| Crystal | Space group | Case | Theory | Remark | Result |
|---|---|---|---|---|---|
| tetragonal ordered Hf0.5Ti0.5S2 | P-4m2 | - | PBEsol | doubtful: the gap is so narrow that the bands may be inverted | directional harmonic mean hole mass ⟨1/mh*⟩⁻¹ 0.233 m₀ |
| tetragonal Ba2ScNbO6 | P4/mmm | (001) biaxial strain, ε = -1% | optB88-vdW | doubtful | directional harmonic mean hole mass ⟨1/mh*⟩⁻¹ 1.660 m₀ |
| orthorhombic Y2AlN3 | Immm | - | r²SCAN | - | directional harmonic mean hole mass ⟨1/mh*⟩⁻¹ 0.442 m₀; G_Hill 96.76 GPa; Hill Young's modulus EH 246.2 GPa; polycrystalline Poisson's ratio ν (Hill average) 0.272; polycrystalline longitudinal elastic wave velocity vl 7.595 km s⁻¹ |
| cubic ordered Ba0.5Sr0.5TiO3 | Fm-3m | sheared by +3.38% between the [001] and [110] axes | PBE | - | directional harmonic mean hole mass ⟨1/mh*⟩⁻¹ 1.184 m₀; elastic strain energy 5.237 meV per atom; τ 3.912 GPa |